Within HSE06 hybrid DFT, Si on C's site next to Ti on Si's site in 4H-SiC (P63mc) (4H polytype, charge -1, spin 1/2, on the quasi-cubic site of C and the quasi-cubic site of Si, about Cs symmetry, nucleus: Si with 4 C at 1.83 to 1.95 Å and 1 Ti at 2.64 Å, 2.64 Å from the atom with the most spin, mean of 2 alike) is found to have an atomic spin population (Voronoi partitioning) of 0.030 electrons, a spin-up minus spin-down s occupation in the atom's PAW sphere of 0.001 electrons, a p-projected spin magnetization within the atom's PAW sphere of -0.002 electrons and a d-projected spin magnetization within the atom's PAW sphere of 0.012 electrons. Within PBEsol on HSE06 geometries, a substitutional bismuth atom paired with a substitutional platinum atom in diamond cubic Si (Fd-3m, #227) (charge 0, spin 1/2, about Cs symmetry, nucleus: Bi with 3 Si at 2.62 to 2.63 Å and 1 Pt at 2.65 Å, part of the defect, 2.65 Å from the atom with the most spin) (remark: the ground state is unsure) is found to have an atomic spin population (Voronoi partitioning) of 0.101 electrons.